- OSiO_ads on ruthenium (0001): rev-vdW-DF2 net Bader charge on the adsorbate -0.62 e, work function change on adsorption (one adsorbate per 1.02 nm²) 0.23 eV, highest harmonic wavenumber of the adsorbate 897 cm-1
- (CH3)3CN adsorbed on Mo(110): rev-vdW-DF2 net Bader charge on the adsorbate -0.93 e, work function change on adsorption (one adsorbate per 1.12 nm²) -0.55 eV, highest harmonic wavenumber of the adsorbate 3008 cm-1